DFT results

At the HSE06 level, substitutional niobium on the gallium site (Nb<sub>Ga</sub>) in monoclinic Ga<sub>2</sub>O<sub>3</sub> (charge +1, spin 1/2, on the Ga site with 6 O at a mean 2.00 Å, about Cs symmetry, nucleus: Nb with 6 O at 1.97 to 2.14 Å, part of the defect and with the most spin) (remark: transition-metal guests' couplings missed their lab check; the orbital term is left out, and may be large) shows an anisotropic hyperfine constant b of ⁹³Nb (A∥ = a + 2b) of -105 MHz.